Relaxed structures from a DFT study of HfS2 (P-3m1); 1T polytype, in shear on (0001) along [1-100]

They can include metastable forms, forms that only their symmetry keeps from distorting, and reference structures, such as a clean host or a free molecule. Many lattices were held, and may come from another functional.

The crystal (HfS2), relaxed in r2SCAN+rVV10 with its shear strain held at 1.4% and its other strains free:
{"group": "C2/m", "cell": {"a": 6.281, "b": 3.63, "c": 5.875, "beta": 90.8}, "sites": [["Hf", "2a", 0, 0, 0], ["S", "4i", 0.1697, 0.5, 0.2445]]}

The crystal (HfS2), relaxed in r2SCAN+rVV10 with its shear strain held at 3.5% and its other strains free:
{"group": "C2/m", "cell": {"a": 6.278, "b": 3.631, "c": 5.891, "beta": 92.0}, "sites": [["Hf", "2a", 0, 0, 0], ["S", "4i", 0.1742, 0.5, 0.2441]]}

The crystal (HfS2), relaxed in r2SCAN+rVV10 with its shear strain held at 7% and its other strains free:
{"group": "C2/m", "cell": {"a": 6.274, "b": 3.633, "c": 5.934, "beta": 93.97}, "sites": [["Hf", "2a", 0, 0, 0], ["S", "4i", 0.1819, 0.5, 0.2428]]}

The crystal (HfS2), relaxed in r2SCAN+rVV10 with its shear strain held at 10.5% and its other strains free:
{"group": "C2/m", "cell": {"a": 6.274, "b": 3.635, "c": 5.988, "beta": 95.91}, "sites": [["Hf", "2a", 0, 0, 0], ["S", "4i", 0.1897, 0.5, 0.2412]]}

The crystal (HfS2), relaxed in r2SCAN+rVV10 with its shear strain held at 14% and its other strains free:
{"group": "C2/m", "cell": {"a": 6.274, "b": 3.635, "c": 6.047, "beta": 97.82}, "sites": [["Hf", "2a", 0, 0, 0], ["S", "4i", 0.1975, 0.5, 0.2397]]}

The crystal (HfS2), relaxed in r2SCAN+rVV10 with its shear strain held at 5.25% and its other strains free:
{"group": "C2/m", "cell": {"a": 6.277, "b": 3.632, "c": 5.909, "beta": 92.99}, "sites": [["Hf", "2a", 0, 0, 0], ["S", "4i", 0.1781, 0.5, 0.2435]]}

The crystal (HfS2), relaxed in r2SCAN+rVV10 with its shear strain held at 6.12% and its other strains free:
{"group": "C2/m", "cell": {"a": 6.276, "b": 3.633, "c": 5.92, "beta": 93.48}, "sites": [["Hf", "2a", 0, 0, 0], ["S", "4i", 0.18, 0.5, 0.2431]]}

The crystal (HfS2), relaxed in r2SCAN+rVV10 with its shear strain held at 8.7% and its other strains free:
{"group": "C2/m", "cell": {"a": 6.273, "b": 3.634, "c": 5.96, "beta": 94.92}, "sites": [["Hf", "2a", 0, 0, 0], ["S", "4i", 0.1857, 0.5, 0.2419]]}

The crystal (HfS2), relaxed in rev-vdW-DF2 with its shear strain held at 1.4% and its other strains free:
{"group": "C2/m", "cell": {"a": 6.266, "b": 3.621, "c": 5.848, "beta": 90.8}, "sites": [["Hf", "2a", 0, 0, 0], ["S", "4i", 0.1697, 0.5, 0.2487]]}

The crystal (HfS2), relaxed in rev-vdW-DF2 with its shear strain held at 3.5% and its other strains free:
{"group": "C2/m", "cell": {"a": 6.262, "b": 3.622, "c": 5.863, "beta": 92.0}, "sites": [["Hf", "2a", 0, 0, 0], ["S", "4i", 0.1744, 0.5, 0.2482]]}

The crystal (HfS2), relaxed in rev-vdW-DF2 with its shear strain held at 7% and its other strains free:
{"group": "C2/m", "cell": {"a": 6.258, "b": 3.625, "c": 5.907, "beta": 93.97}, "sites": [["Hf", "2a", 0, 0, 0], ["S", "4i", 0.1821, 0.5, 0.2468]]}

The crystal (HfS2), relaxed in rev-vdW-DF2 with its shear strain held at 10.5% and its other strains free:
{"group": "C2/m", "cell": {"a": 6.258, "b": 3.627, "c": 5.963, "beta": 95.91}, "sites": [["Hf", "2a", 0, 0, 0], ["S", "4i", 0.1899, 0.5, 0.2451]]}

The crystal (HfS2), relaxed in rev-vdW-DF2 with its shear strain held at 14% and its other strains free:
{"group": "C2/m", "cell": {"a": 6.258, "b": 3.627, "c": 6.025, "beta": 97.81}, "sites": [["Hf", "2a", 0, 0, 0], ["S", "4i", 0.1978, 0.5, 0.2435]]}

The crystal (HfS2), relaxed in rev-vdW-DF2 with its shear strain held at 8.75% and its other strains free:
{"group": "C2/m", "cell": {"a": 6.258, "b": 3.626, "c": 5.934, "beta": 94.95}, "sites": [["Hf", "2a", 0, 0, 0], ["S", "4i", 0.186, 0.5, 0.246]]}

The crystal (HfS2), relaxed in optB88-vdW with its shear strain held at 1.4% and its other strains free:
{"group": "C2/m", "cell": {"a": 6.303, "b": 3.642, "c": 5.889, "beta": 90.8}, "sites": [["Hf", "2a", 0, 0, 0], ["S", "4i", 0.1697, 0.5, 0.2465]]}

The crystal (HfS2), relaxed in optB88-vdW with its shear strain held at 3.5% and its other strains free:
{"group": "C2/m", "cell": {"a": 6.3, "b": 3.643, "c": 5.903, "beta": 92.0}, "sites": [["Hf", "2a", 0, 0, 0], ["S", "4i", 0.1743, 0.5, 0.246]]}

The crystal (HfS2), relaxed in optB88-vdW with its shear strain held at 7% and its other strains free:
{"group": "C2/m", "cell": {"a": 6.295, "b": 3.646, "c": 5.945, "beta": 93.97}, "sites": [["Hf", "2a", 0, 0, 0], ["S", "4i", 0.182, 0.5, 0.2447]]}

The crystal (HfS2), relaxed in optB88-vdW with its shear strain held at 10.5% and its other strains free:
{"group": "C2/m", "cell": {"a": 6.294, "b": 3.647, "c": 5.998, "beta": 95.92}, "sites": [["Hf", "2a", 0, 0, 0], ["S", "4i", 0.1898, 0.5, 0.2432]]}

The crystal (HfS2), relaxed in optB88-vdW with its shear strain held at 14% and its other strains free:
{"group": "C2/m", "cell": {"a": 6.294, "b": 3.648, "c": 6.057, "beta": 97.82}, "sites": [["Hf", "2a", 0, 0, 0], ["S", "4i", 0.1977, 0.5, 0.2417]]}

The crystal (HfS2), relaxed in optB88-vdW with its shear strain held at 8.75% and its other strains free:
{"group": "C2/m", "cell": {"a": 6.294, "b": 3.647, "c": 5.971, "beta": 94.95}, "sites": [["Hf", "2a", 0, 0, 0], ["S", "4i", 0.1859, 0.5, 0.2439]]}
